At the PET-OMat-S (machine-learned potential) level, Pt2Pd2Ni5 (space group C2/m) (remark: without LO-TO splitting) shows a highest zone-center phonon frequency of 242 cm-1.

According to DFT (PBEsol), Pd$_4$Ni$_2$Ge$_2$Si (space group Amm2, no. 38) (remark: without LO-TO splitting) has a highest zone-center phonon frequency of 384 cm-1.

According to PET-OMat-S (machine-learned potential), ScHf$_5$C$_6$ (space group C2/m, no. 12) (remark: without LO-TO splitting) has a highest zone-center phonon frequency of 669 cm-1.

According to Stillinger-Weber (force field), monoclinic Cd5SSeTe3 (space group No. 8) (remark: without LO-TO splitting) has a highest zone-center phonon frequency of 343 cm-1.

At the MACE-MPA-0 (machine-learned potential) level, Mg$_2$Sc$_6$N (space group Fm$\bar{3}$m, no. 225) (remark: without LO-TO splitting) shows a highest zone-center phonon frequency of 391 cm-1.

At the MACE-MPA-0 (machine-learned potential) level, ordered AlP$_{0.8}$As$_{0.2}$ (space group Cm, no. 8) (remark: without LO-TO splitting) shows a highest zone-center phonon frequency of 433 cm-1.

At the PET-OMat-S (machine-learned potential) level, Pb2CdSeTe2 (space group C2/m) (remark: without LO-TO splitting) shows a highest zone-center phonon frequency of 152 cm-1.

At the rVV10 level, monoclinic Ga3TeSeS (space group Cm) (remark: without LO-TO splitting) shows a highest zone-center phonon frequency of 315 cm-1.

At the PET-OMat-S (machine-learned potential) level, CrIrCo2 (space group Cmcm) (remark: without LO-TO splitting) shows a highest zone-center phonon frequency of 273 cm-1.

According to DFT (PBEsol), AuCu$_2$Sn$_3$ (space group R$\bar{3}$, no. 148) (remark: without LO-TO splitting) has a highest zone-center phonon frequency of 217 cm-1.

At the SevenNet-0 (machine-learned potential) level, ordered ScIn$_{0.8}$Ga$_{0.2}$ (space group P4/mmm, no. 123) (remark: without LO-TO splitting) shows a highest zone-center phonon frequency of 137 cm-1.

According to DFT (PBEsol), Ga$_2$AlAs$_3$ (space group C2, no. 5) (remark: without LO-TO splitting) has a highest zone-center phonon frequency of 360 cm-1.

According to DFT (PBEsol), Ti$_2$TaSn (space group P4/mmm, no. 123) (remark: without LO-TO splitting) has a highest zone-center phonon frequency of 251 cm-1.

At the MACE-MPA-0 (machine-learned potential) level, BaAg$_2$Al (space group R$\bar{3}$m, no. 166) (remark: without LO-TO splitting) shows a highest zone-center phonon frequency of 221 cm-1.

At the PET-MAD-S 1.6 (machine-learned potential) level, TaWMo2 (space group P4/mmm) (remark: without LO-TO splitting) shows a highest zone-center phonon frequency of 244 cm-1.

According to DFT (PBEsol), Mg$_4$RhAu$_2$Ag (space group R$\bar{3}$m, no. 166) (remark: without LO-TO splitting) has a highest zone-center phonon frequency of 283 cm-1.